{"formula": "Bi₂Pd₇IrSb₆", "sg": "P-3m1", "xc": "r²SCAN", "bulk modulus B0 [GPa]": 116}
{"formula": "Sn₃ScAg₄Te₈", "sg": "R-3m", "xc": "r²SCAN", "bulk modulus B0 [GPa]": 55}
{"formula": "Sn₃Th₃Y₂", "sg": "P6₃/mcm", "xc": "r²SCAN", "bulk modulus B0 [GPa]": 71}
{"formula": "Ti₁₉N₂₀", "sg": "Pmmm", "xc": "r²SCAN", "bulk modulus B0 [GPa]": 279}
{"formula": "Hf₃Ca₂Ge₄", "sg": "Pnma", "xc": "r²SCAN", "bulk modulus B0 [GPa]": 87}
{"formula": "La5SiTe4", "sg": "I4/m", "xc": "r²SCAN+rVV10", "bulk modulus B0 [GPa]": 59}
{"formula": "AlGa₂Ge₃As₃O₁₈", "sg": "P321", "xc": "r²SCAN+rVV10", "bulk modulus B0 [GPa]": 255}
{"formula": "Zn₂Pt₂NiSr₅", "sg": "Cmcm", "xc": "r²SCAN", "bulk modulus B0 [GPa]": 36}
{"formula": "YNaTe₂", "sg": "R-3m", "xc": "r²SCAN+rVV10", "bulk modulus B0 [GPa]": 34}
{"formula": "Ti₉N₇", "sg": "C2/m", "xc": "r²SCAN", "bulk modulus B0 [GPa]": 236}
{"formula": "SnAl₄Te₄", "sg": "I-4", "xc": "r²SCAN+rVV10", "bulk modulus B0 [GPa]": 35}
{"formula": "Be₂Zn₂MgTe₅", "sg": "C2", "xc": "r²SCAN+rVV10", "bulk modulus B0 [GPa]": 52}